DFT results

crystal & symmetry & case & functional & result \\
\hline
V5W4Ru & - & thin film exposing the (101) face, about 9 Å thick ({510} on the underlying cubic axes), with Ta for the outermost V & HISS & calculated band gap 0.00 eV \\
MgVO3 & Cmcm, No. 63 & Si substitutional on Mg, 1 in 6 & DFT-PBEsol & lattice constant a 5.202 Å; lattice constant b 10.01 Å; lattice constant c 5.218 Å; mean distance from the doped site to its 5 nearest neighbours 1.756 Å; change in volume per atom -2.004 % \\